| Crystal | Case | Theory | Remark | Result |
|---|---|---|---|---|
| amorphous HfO2 with 6.7 OH per nm², after adsorbing 1.7 HCl per nm² | reaction HCl(g) → HCl(surface, split or whole), 1.20 nm² cell | r2SCAN+rVV10 | not checked against measurements; a rebuilt layer, which a real surface needn't reach; one patch of a glass that a learned potential made | mean differential reaction energy over the range from zero to this coverage -1.67 eV; mean ΔE_rxn from 0.8 nm⁻² up to this coverage -1.45 eV |
| 7.2 O per nm² adsorbed on fully H-capped Ge(111) (one H on every topmost Ge) | reaction 1/2 O2(g) → O(surface), 1.25 nm² cell | HSE06//r2SCAN+rVV10 | r2SCAN+rVV10 missed its lab check on metals | mean differential reaction energy over the range from zero to this coverage -2.50 eV; mean ΔE_rxn from 2.4 nm⁻² up to this coverage -2.50 eV |
| Ag(111) slab, initially bare, with F surface coverage of 27.8 atoms per square nanometre | reaction 1/2 F2(g) → F(surface), 0.86 nm² cell | RPBE//r2SCAN+rVV10 | r2SCAN+rVV10 missed its lab check; a rebuilt layer, which a real surface needn't reach | mean differential reaction energy over the range from zero to this coverage -1.88 eV; mean ΔE_rxn from 20.9 nm⁻² up to this coverage -1.85 eV |
| rearranged form of bare monoclinic ZrO2(001), after adsorbing 2.8 HF per nm² | reaction HF(g) → HF(surface, split or whole), 1.07 nm² cell | RPBE//r2SCAN+rVV10 | not checked against measurements; a rebuilt layer, which a real surface needn't reach | mean differential reaction energy over the range from zero to this coverage -1.61 eV; mean ΔE_rxn from 0.9 nm⁻² up to this coverage -1.41 eV |
| GaN(10-10) + 12.2 Cl/nm² (adsorbed on the bare surface) | reaction HCl(g) → Cl(surface) + 1/2 H2(g), 0.99 nm² cell | RPBE//r2SCAN+rVV10 | not checked against measurements; a rebuilt layer, which a real surface needn't reach | mean differential reaction energy over the range from zero to this coverage -0.08 eV |
| initially bare Ru(0001), after adsorbing 7.9 I per nm² | reaction HI(g) → I(surface) + 1/2 H2(g), 0.76 nm² cell | r2SCAN+rVV10 | this method missed its lab check | mean differential reaction energy over the range from zero to this coverage -1.81 eV |
| Rh(111) slab, initially bare, with S surface coverage of 5.4 atoms per square nanometre | reaction H2S(g) → S(surface) + H2(g), 0.75 nm² cell | r2SCAN+rVV10 | this method missed its lab check; r2SCAN+rVV10's magnetism here may be an artefact | mean differential reaction energy over the range from zero to this coverage -2.43 eV |
| originally bare (1-102) face of alpha-Al₂O₃ after uptake of 1.6 HBr molecules per square nanometer | reaction HBr(g) → HBr(surface, split or whole), 1.22 nm² cell | r2SCAN+rVV10 | not checked against measurements | mean differential reaction energy over the range from zero to this coverage -2.07 eV; mean ΔE_rxn from 0.8 nm⁻² up to this coverage -2.09 eV |
| Ta(110) slab, initially bare, with Cl surface coverage of 4.3 atoms per square nanometre | reaction HCl(g) → Cl(surface) + 1/2 H2(g), 0.92 nm² cell | RPBE//r2SCAN+rVV10 | r2SCAN+rVV10 missed its lab check | mean differential reaction energy over the range from zero to this coverage -1.97 eV |
| initially bare tetragonal SrTiO3(001), SrO-ended, after replacing 0.8 O per nm² by 2 Br each | reaction O(surface) + Br2(g) → 2 Br(surface) + 1/2 O2(g), 1.21 nm² cell | RPBE//r2SCAN+rVV10 | not checked against measurements | mean differential reaction energy over the range from zero to this coverage -2.16 eV |
| initially bare bixbyite In2O3(111), after adsorbing 10.1 HCl per nm² | reaction HCl(g) → HCl(surface, split or whole), 1.78 nm² cell | RPBE//r2SCAN+rVV10 | not checked against measurements; a rebuilt layer, which a real surface needn't reach | mean ΔE_rxn from 6.8 nm⁻² up to this coverage -0.35 eV |
| β-Si3N4(0001) with 6.0 OH and 6.0 NH per nm², after replacing 4.0 OH per nm² by Br | reaction OH(surface) + 1/2 Br2(g) → Br(surface) + 1/2 O2(g) + 1/2 H2(g), 1.50 nm² cell | RPBE//r2SCAN+rVV10 | not checked against measurements; the starting surface has a lower form | mean differential reaction energy over the range from zero to this coverage 2.24 eV |